DFT results

With r2SCAN with half a core hole, we obtain for an O atom (neighbours Ga at 1.82 Å (which has 4 O), Ga at 1.86 Å (4 O), In at 2.23 Å (6 O)) in amorphous InGaZnO<sub>4</sub> generated with a cooling rate of 3 K/ps (quenched structure 4, no defects, broadening of 1 eV, energy axis shifted so the ZnO peak matches experiment) (remark: not checked against measurements; a learned potential made the glass) an O K-edge σ<sub>abs</sub> at peak 1 of 2 of 0.93 Mb and an O K-edge XAS peak cross-section (peak 2 of 2) of 1.18 Mb.
Calculations on an O atom (of a hydroxyl; neighbours In at 2.08 Å (which has 6 O), In at 2.20 Å (5 O); H at 0.971 Å; 0.97 Å from the defect) at interstitial H (charge +1; as a hydroxyl; nearest metals Ga at 2.4 Å, Zn at 2.5 Å, In at 2.5 Å, Zn at 2.7 Å and In at 2.7 Å) in amorphous In-Ga-Zn-O (In:Ga:Zn = 4:2:3) (spectrum broadened by 1 eV, photon energies calibrated using the experimental ZnO peak) with r2SCAN with half a core hole (remark: not checked against measurements; a learned potential made the glass) yield an O K-edge σ<sub>abs</sub> at peak 1 of 2 of 0.80 Mb and an O K-edge XAS peak cross-section (peak 2 of 2) of 1.09 Mb.
Calculations on an O atom (neighbours Ga at 1.89 Å (which has 4 O), In at 2.12 Å (6 O), In at 2.31 Å (5 O)) in amorphous In-Ga-Zn-O (In:Ga:Zn = 2:2:1) (quenched structure 1, no defects, broadening of 1 eV, energy axis shifted so the ZnO peak matches experiment) with LAK with a full core hole on r2SCAN geometries (remark: not checked against measurements; a learned potential made the glass) yield an O K-edge σ<sub>abs</sub> at peak 1 of 2 of 1.31 Mb and an O K-edge XAS peak cross-section (peak 2 of 2) of 0.85 Mb.
With LAK with a full core hole on r2SCAN geometries, we obtain for an O atom (neighbours In at 2.04 Å (which has 4 O), In at 2.06 Å (5 O), In at 2.09 Å (5 O); 2.54 Å from the defect) at an O vacancy (charge 0; the missing O was bonded to 2 In and 1 Ga; nearest metals Ga at 1.6 Å, In at 2.2 Å, In at 2.6 Å, Ga at 3.0 Å and In at 3.6 Å) in amorphous In-Ga oxide (In:Ga = 3:1) (1 eV broadening, energy scale calibrated to ZnO's measured peak) (remark: not checked against measurements; a learned potential made the glass) an O K-edge σ<sub>abs</sub> at peak 1 of 2 of 1.07 Mb and an O K-edge XAS peak cross-section (peak 2 of 2) of 0.62 Mb.
With r2SCAN with a full core hole, we obtain for an O atom (neighbours In at 2.06 Å (which has 6 O), In at 2.07 Å (5 O), In at 2.23 Å (6 O)) in In<sub>2</sub>O<sub>3</sub> in the amorphous phase (quenched structure 4, no defects, broadening of 1 eV, energy axis shifted so the ZnO peak matches experiment) (remark: not checked against measurements; a learned potential made the glass) an O K-edge σ<sub>abs</sub> at peak 1 of 2 of 1.01 Mb and an O K-edge XAS peak cross-section (peak 2 of 2) of 0.74 Mb.
Calculations on an O atom (neighbours Zn at 1.94 Å (which has 4 O), In at 2.01 Å (5 O), In at 2.10 Å (6 O), Zn at 2.19 Å (4 O); 2.2 Å from the defect) at an O vacancy (charge +2; the missing O was bonded to 2 In, 1 Ga and 1 Zn; nearest metals Zn at 2.1 Å, In at 2.4 Å, Ga at 2.5 Å, In at 2.7 Å and Zn at 3.3 Å) in amorphous In-Ga-Zn-O (In:Ga:Zn = 3:1:1) (spectrum broadened by 1 eV, photon energies calibrated using the experimental ZnO peak) with r2SCAN with a full core hole (remark: not checked against measurements; a learned potential made the glass; includes a lasting rearrangement of the glass) yield an O K-edge σ<sub>abs</sub> at peak 1 of 4 of 0.94 Mb, an O K-edge XAS peak cross-section (peak 2 of 4) of 0.77 Mb, a σ<sub>abs</sub> at the 3rd of 4 O K-edge peaks of 0.67 Mb and an O K-edge NEXAFS peak height (absolute cross section, 4th of 4 peaks) of 0.41 Mb.
Calculations on an O atom (neighbours Zn at 1.94 Å (which has 3 O), Zn at 2.03 Å (4 O), Zn at 2.04 Å (4 O), In at 2.10 Å (5 O); 1.7 Å from the defect) at an O vacancy (charge +2; the missing O was bonded to 1 In and 3 Zn; nearest metals Zn at 2.0 Å, Zn at 2.2 Å, Zn at 2.5 Å, In at 2.6 Å and Zn at 3.4 Å) in amorphous oxide of In and Zn in the atomic ratio 1:1 (spectrum broadened by 1 eV, photon energies calibrated using the experimental ZnO peak) with r2SCAN with half a core hole (remark: not checked against measurements; a learned potential made the glass) yield an O K-edge σ<sub>abs</sub> at peak 1 of 3 of 1.17 Mb, an O K-edge XAS peak cross-section (peak 2 of 3) of 1.13 Mb and a σ<sub>abs</sub> at the 3rd of 3 O K-edge peaks of 0.72 Mb.
Calculations on an O atom (neighbours Ga at 1.80 Å (which has 4 O), Zn at 1.96 Å (4 O), Zn at 2.00 Å (4 O)) in amorphous In-Ga-Zn-O (In:Ga:Zn = 1:3:2) (quenched structure 4, no defects, broadening of 1 eV, energy axis shifted so the ZnO peak matches experiment) with r2SCAN with half a core hole (remark: not checked against measurements; a learned potential made the glass) yield an O K-edge σ<sub>abs</sub> at peak 1 of 2 of 1.41 Mb and an O K-edge XAS peak cross-section (peak 2 of 2) of 0.68 Mb.
Calculations on an O atom (neighbours Ga at 1.90 Å (which has 4 O), Zn at 1.94 Å (4 O), Zn at 1.98 Å (3 O), Zn at 2.06 Å (4 O); 3.45 Å from the defect) at an O vacancy (charge 0; the missing O was bonded to 4 Zn; nearest metals Zn at 1.5 Å, Zn at 1.8 Å, Zn at 1.9 Å, Zn at 2.8 Å and Zn at 3.3 Å) in amorphous In-Ga-Zn oxide (In:Ga:Zn = 1:1:4) (1 eV broadening, energy scale calibrated to ZnO's measured peak) with r2SCAN with half a core hole (remark: not checked against measurements; a learned potential made the glass) yield a height of the only peak in the O K-edge absorption cross-section of 1.71 Mb.
Calculations on an O atom (neighbours Ga at 1.78 Å (which has 5 O), Ga at 1.78 Å (4 O)) in Ga<sub>2</sub>O<sub>3</sub> in the amorphous phase (quenched structure 2, no defects, broadening of 1 eV, energy axis shifted so the ZnO peak matches experiment) with LAK with a full core hole on r2SCAN geometries (remark: not checked against measurements; a learned potential made the glass) yield an O K-edge σ<sub>abs</sub> at peak 1 of 3 of 0.71 Mb, an O K-edge XAS peak cross-section (peak 2 of 3) of 1.08 Mb and a σ<sub>abs</sub> at the 3rd of 3 O K-edge peaks of 0.54 Mb.
With r2SCAN with half a core hole, we obtain for an O atom (of a hydroxyl; neighbours In at 2.16 Å (which has 6 O), In at 2.16 Å (6 O), Zn at 2.39 Å (5 O); H at 0.985 Å; 0.98 Å from the defect) at interstitial H (charge +1; as a hydroxyl; nearest metals Zn at 2.2 Å, In at 2.5 Å, In at 2.6 Å, In at 2.7 Å and In at 2.9 Å) in amorphous In-Ga-Zn-O (In:Ga:Zn = 10:1:1) (spectrum broadened by 1 eV, photon energies calibrated using the experimental ZnO peak) (remark: not checked against measurements; a learned potential made the glass) an O K-edge σ<sub>abs</sub> at peak 1 of 2 of 1.07 Mb and an O K-edge XAS peak cross-section (peak 2 of 2) of 1.12 Mb.
Calculations on an O atom (neighbours Ga at 1.88 Å (which has 3 O), In at 2.12 Å (6 O), In at 2.17 Å (6 O); 3.1 Å from the defect) at an O vacancy (charge 0; the missing O was bonded to 1 In and 2 Ga; nearest metals Ga at 1.5 Å, Ga at 1.6 Å, In at 2.3 Å, In at 3.5 Å and Ga at 3.6 Å) in amorphous oxide of In and Ga in the atomic ratio 1:1 (spectrum broadened by 1 eV, photon energies calibrated using the experimental ZnO peak) with LAK with a full core hole on r2SCAN geometries (remark: not checked against measurements; a learned potential made the glass; includes a lasting rearrangement of the glass) yield an O K-edge σ<sub>abs</sub> at peak 1 of 2 of 0.99 Mb and an O K-edge XAS peak cross-section (peak 2 of 2) of 0.62 Mb.
With r2SCAN with half a core hole, we obtain for an O atom (neighbours Ga at 1.79 Å (which has 4 O), Ga at 1.88 Å (3 O), Zn at 2.03 Å (6 O); 2.68 Å from the defect) at an O vacancy (charge 0; the missing O was bonded to 1 In and 2 Ga; nearest metals Ga at 1.2 Å, In at 1.9 Å, Ga at 2.1 Å, Ga at 3.3 Å and Zn at 3.4 Å) in amorphous In-Ga-Zn-O (In:Ga:Zn = 2:1:2) (spectrum broadened by 1 eV, photon energies calibrated using the experimental ZnO peak) (remark: not checked against measurements; a learned potential made the glass; it may ionize in a larger cell) an O K-edge σ<sub>abs</sub> at peak 1 of 2 of 1.06 Mb and an O K-edge XAS peak cross-section (peak 2 of 2) of 0.68 Mb.
Calculations on an O atom (neighbours In at 2.01 Å (which has 4 O), In at 2.09 Å (5 O), In at 2.12 Å (5 O)) in amorphous In-Ga-Zn-O (In:Ga:Zn = 2:1:1) (quenched structure 1, no defects, broadening of 1 eV, energy axis shifted so the ZnO peak matches experiment) with r2SCAN with a full core hole (remark: not checked against measurements; a learned potential made the glass) yield an O K-edge σ<sub>abs</sub> at peak 1 of 2 of 0.88 Mb and an O K-edge XAS peak cross-section (peak 2 of 2) of 0.84 Mb.
Calculations on an O atom (neighbours Ga at 1.86 Å (which has 4 O), Zn at 1.96 Å (4 O), In at 2.15 Å (5 O), Zn at 2.29 Å (4 O); 2.83 Å from the defect) at an O vacancy (charge +2; the missing O was bonded to 1 In, 1 Ga and 2 Zn; nearest metals In at 2.2 Å, Zn at 2.6 Å, Zn at 2.8 Å, Ga at 2.9 Å and Zn at 3.0 Å) in amorphous In-Ga-Zn-O (In:Ga:Zn = 5:1:6) (spectrum broadened by 1 eV, photon energies calibrated using the experimental ZnO peak) with r2SCAN with a full core hole (remark: not checked against measurements; a learned potential made the glass; the structure isn't a minimum in HSE06) yield an O K-edge σ<sub>abs</sub> at peak 1 of 3 of 0.95 Mb, an O K-edge XAS peak cross-section (peak 2 of 3) of 1.02 Mb and a σ<sub>abs</sub> at the 3rd of 3 O K-edge peaks of 0.46 Mb.
Calculations on an O atom (neighbours Ga at 1.85 Å (which has 4 O), Zn at 1.94 Å (4 O), In at 2.06 Å (5 O)) in amorphous In-Ga-Zn-O (In:Ga:Zn = 3:1:2) (quenched structure 3, no defects, broadening of 1 eV, energy axis shifted so the ZnO peak matches experiment) with LAK with a full core hole on r2SCAN geometries (remark: not checked against measurements; a learned potential made the glass) yield an O K-edge σ<sub>abs</sub> at peak 1 of 3 of 0.96 Mb, an O K-edge XAS peak cross-section (peak 2 of 3) of 1.03 Mb and a σ<sub>abs</sub> at the 3rd of 3 O K-edge peaks of 0.40 Mb.